Computed values

| formula | system | theory | remark | ⁷¹Ga QCC (C_Q) [MHz] | asymmetry parameter of the nuclear quadrupole interaction |
|---|---|---|---|---|---|
| amorphous-phase InGaZnO<sub>4</sub> | Ga atom (with a share of the trapped electrons; neighbours O at 1.85, 1.86 and 1.93 Å; nearest metal In at 2.73 Å; 1.71 Å from the defect) at an O vacancy (charge 0; the missing O was bonded to 2 In and 1 Ga; nearest metals In at 1.4 Å, Ga at 1.7 Å, In at 2.2 Å, Ga at 3.7 Å and Ga at 3.7 Å) | r²SCAN | such values missed their lab check; a learned potential made the glass; the sign means little, as η is near 1 | 8.9 | 0.86 |